Calculated properties

According to DFT (PBEsol), Li8AlN (space group P3m1) (compare: mixture) has a volume in PBEsol of 18.07 Å³ per atom and a formation energy in PBEsol of -0.253 eV per atom.

According to r2SCAN meta-GGA, MgSc$_6$S$_8$ (space group P6$_3$mc) has a computed band gap of 0.0 eV.

According to HSE06 hybrid DFT, calcium monoaluminate-II has a computed least direct gap of 6.27 eV and a density of 2.98 g/cm³. When it is measured, the density is 2.98 g/cm³.

According to r2SCAN meta-GGA, YRh4Al6 (space group P-6m2) has a share of sunlight that a flat surface absorbs of 35 %, a plasmonic quality −ε1/ε2 at 633 nm of 0.29, a reflectance at 633 nm of 59 %, a transmittance of daylight through a film 10 nm thick of 28 %, a contrast of the reflectance between polarisations at 633 nm of 14 points and a mean ε2 of the transitions between bands from 800 to 2500 nm of 51.3.

At the r2SCAN meta-GGA level, Ta3W5ReRu (space group P4mm) shows a volume of 16 Å³/atom.

At the r2SCAN meta-GGA level, LiTiIr$_2$ (space group P4/mmm) shows a volume of 13 Å³/atom.

At the HSE06 hybrid DFT level, ScNiAs (space group F$\bar{4}$3m) shows a computed least direct gap of 1.65 eV.

At the r2SCAN meta-GGA level, Zr$_5$HgBi$_3$ (space group P6$_3$/mcm) shows a net magnetic moment of 0.0 μB/atom.

According to r²SCAN+rVV10, γ-barium metaphosphate has a computed band gap of 6.4 eV.

At the r²SCAN+rVV10 level, Na2LiBP2 (space group P21/c) shows a net magnetic moment of 0.0 μB/atom.

According to r²SCAN+rVV10, RhSBr (space group Pmmn) has a density of 5.46 g/cm³, an energy above competing phases of 27 meV/atom and a cohesive energy of 4.04 eV/atom.

At the HSE06 hybrid DFT level, erbium digermanate (Er$_2$Ge$_2$O$_7$) (space group C2/m) (remark: 4f levels left out) shows a computed band gap of 6.0 eV.

According to r²SCAN+rVV10, LaGeBi (space group Cmcm) has a density of 8.22 g/cm³, an energy above competing phases of 26 meV/atom, a cohesive energy of 4.46 eV/atom and a states at Fermi level of 0.29 per eV per atom.

At the r2SCAN meta-GGA level, NbP$_3$O$_{10}$ (space group P2$_1$) shows a formation energy of -2.4 eV/atom.

According to r2SCAN meta-GGA, zinc orthogermanate (Zn$_2$GeO$_4$) (space group P4$_1$22) has a shear modulus of 78 GPa and a Young's modulus of 205 GPa.

According to HSE06 hybrid DFT, Bi$_2$ICl (space group C2/m) has a computed band gap of 1.0 eV.

According to HSE06 hybrid DFT, NaPa$_3$O$_8$ (space group I4/mmm) has a computed band gap of 4.2 eV.

According to HSE06 hybrid DFT, Rb$_3$KTe$_4$ (space group P$\bar{6}$m2) has a computed band gap of 1.1 eV.

At the r2SCAN meta-GGA level, NaIOF2 (space group Cmcm) shows a density of 3.85 g/cm³, an energy above competing phases of 135 meV/atom and a cohesive energy of 2.95 eV/atom.

According to PBEsol, harmonic, LiLaSbAs (space group P4/nmm) has a lowest optical phonon at Γ (negative if imaginary) by PBEsol of 60 cm⁻¹, a highest phonon at Γ without the LO shift by PBEsol of 402 cm⁻¹, a lowest phonon among the waves that double the cell (negative if imaginary) by PBEsol of 37 cm⁻¹, a most imaginary phonon (negative, or 0 if there is none) by PBEsol of 0 cm⁻¹, a top of the phonon spectrum by PBEsol of 405 cm⁻¹ and a mean phonon frequency by PBEsol of 174 cm⁻¹.

According to rev-vdW-DF2, zirconium(II) bromide (ZrBr$_2$) (space group P6$_3$/mmc) has a volume of 25 Å³/atom.

According to r²SCAN+rVV10 with independent particles and HSE06's gap, at long wavelengths, dipotassium trisulfide (K$_2$S$_3$) (space group Cmc2$_1$) has a long-wave birefringence by independent particles of 0.399 and a long-wave refractive index by independent particles of 2.01.

According to r2SCAN meta-GGA, CaPd2H (space group Fd-3m) has a density of 6.57 g/cm³, an energy above competing phases of 71 meV/atom, a cohesive energy of 3.70 eV/atom and a states at Fermi level of 0.17 per eV per atom.

According to Boltzmann transport at a constant relaxation time (r²SCAN's bands fitted to HSE06's, with spin-orbit coupling), Li$_2$PdH$_4$ (space group P4$_2$/mnm) (temperature: 600, bands: hse06, doping: 21) has a Seebeck coefficient with 10²¹ holes per cm³ at 600 K from the bands alone of 167 μV/K, a conductivity mass with 10²¹ holes per cm³ at 600 K of 2.14 mₑ, a complexity factor with 10²¹ holes per cm³ at 600 K of 2.2, a peak power factor with holes at 600 K for 10 fs of 36.6 μW/(cm K²), a peak power factor with holes at 600 K for 10 fs along the best axis of 48.1 μW/(cm K²) and a ratio of the best axis's peak power factor with holes at 600 K to the worst axis's at that doping of 2.8.

At the r2SCAN meta-GGA level, valentinite (antimony sesquioxide) shows a computed Kane energy of the transition across the least direct gap of 0.83 eV.

According to r2SCAN meta-GGA, Sr$_2$BeSi$_2$O$_7$ (space group P$\bar{4}$2$_1$m) has a density of 3.90 g/cm³, an energy above competing phases of 2 meV/atom and a cohesive energy of 6.27 eV/atom.

According to r²SCAN+rVV10, LiSnBr$_3$ (space group R3c) has a lowest optical vibration at Γ of 47 cm⁻¹, a highest vibration at Γ, with the longitudinal shift of 273 cm⁻¹ and a mean frequency of the polar vibrations of 67 cm⁻¹.

At the r2SCAN meta-GGA level, Tl$_4$BaS$_3$ (space group I4/mcm) shows a density-of-states mass of the electrons of 0.45 mₑ, an electron mass in the lightest direction of 0.18 mₑ, an electron mass in the heaviest direction of 0.36 mₑ, an electrons' distance to the next band at their edge of 0.84 eV, a density-of-states mass of the holes of 0.32 mₑ and a hole mass in the lightest direction of 0.18 mₑ.

According to r²SCAN+rVV10, Zr$_3$CdC (space group Cmcm) has a width of the hyperbolic range of photon energy of 0.00 eV, a chroma C* of 10, a lightness L* of 73, a redness a* of 6, a yellowness b* of 8 and a least plasma energy over polarisations of 2.11 eV.

According to optB86b-vdW, alpha-TiNI (space group Pmmn) has a computed band gap of 0.0 eV.

At the r²SCAN+rVV10 level, AgI (space group F-43m) shows a mean electron effective mass of 0.21 m_e. In experiments on AgI (phase not stated), the electron mass is 0.53 m_e (weighted average over directions).

At the r2SCAN meta-GGA level, ZnF2 (space group Pbcn) shows a density of 5.05 g/cm³, an energy above competing phases of -2556 meV/atom and a cohesive energy of 3.66 eV/atom. As measured, ZnF2 (P42/mnm) has a density of 4.95 g/cm³ (298 K) and a cohesive energy of 3.63 eV per atom (heats of formation).